DFT results

Task: estimate the mBEEF result for In2 Mg5 Pd1 in I4/mmm (-0.5% biaxial strain in the (001) plane) (remark: doubtful).
Answer: average DOS within approximately ±0.2 eV of the Fermi level 0.315 states/eV per atom

Q: What does DFT-PBEsol give for SiGe5O12 in Cm (at 4.5 GPa)?
A: The atomic volume is 12.9 Å³ per atom.

Q: What does DFT-PBEsol give for Au1 Sn1 in Cmmm?
A: The bulk modulus is 91 GPa.

Q: What does DFT-PBEsol give for As2 Ti1 V1 in Pmc2₁ (on the lattice of VCrAs2)?
A: The Debye characteristic temperature from elastic data is 533.8 K.

Q: What does DFT-PBEsol give for Ir3 Ru1 in Pm3̄m?
A: The atomic volume is 13.9 Å³ per atom.

Task: estimate the r2SCAN+rVV10 result for FeMnPtAu5 in Pmm2 (remark: doubtful: it includes the strain energy of another functional's geometry).
Answer: ΔH_f -0.08 eV per atom

Q: What does r2SCAN50 give for Na1 Pb2 S4 Y1 in P2/m (on the lattice of YNaSn2S4)?
A: The computed band gap E_g is 3.93 eV.

Task: estimate the DFT-PBEsol result for Al3 In1 Nb12 in Pmmm (+1.5% uniaxial strain along [010], other dimensions held) (remark: doubtful: the average over energy may be far from the value at the Fermi level itself, and can even change the other way).
Answer: average DOS within approximately ±0.4 eV of the Fermi level 1.198 states/eV per atom